Computed values

Within r²SCAN+rVV10, hexafluorobutadiene adsorbed on bare TiN(100) (adsorbed without dissociation, 0.86/nm²) (remark: partly dissociated, with a bond stretched by over 18%; at best metastable, as a reacted form is lower in r2SCAN+rVV10) is found to have a shortest bond from adsorbate C to surface Ti of 2.26 Å, a shortest bond from adsorbate F to surface Ti of 2.19 Å, a largest change in d(C–F) from the free to the adsorbed molecule of 0.248 Å and a maximum adsorption-induced C–C bond length change of 0.148 Å.